First-principles data

PET-OMat-S (machine-learned potential) run on Cu2Ni2Co3 (No. 160) finished: enthalpy of formation = 0.0 eV/atom
DFT-HSE06 run on Nb3Ge2 (No. 127) (remark: doubtful: it includes the strain energy of another functional's geometry) finished: enthalpy of formation = -0.6 eV/atom
PET-OMAD-S+D3(BJ) (machine-learned potential) run on In2Zn5Te4Se4 (No. 5) finished: enthalpy of formation = -0.4 eV/atom
rVV10 run on ZrTi3Se8 (R-3m) finished: enthalpy of formation = -1.1 eV/atom
DFT-HSE06 run on Ag6Ni5Co3Ru2 (No. 1) (remark: doubtful: it includes the strain energy of another functional's geometry) finished: enthalpy of formation = 0.2 eV/atom
r2SCAN+D3(BJ) run on Nb2PdTe6 (No. 12) finished: enthalpy of formation = -0.5 eV/atom
DFT-PBEsol run on Pd3B2 (No. 167) finished: enthalpy of formation = -0.2 eV/atom
BEEF-vdW run on Al6Ag2CuCo6 (No. 69) (remark: doubtful: it includes the strain energy of another functional's geometry) finished: enthalpy of formation = -0.2 eV/atom